According to HSEsol, Cu8Be15Ga8AlTe32 in P-4, No. 81 has an average volume per atom of 24.6 Å³ per atom.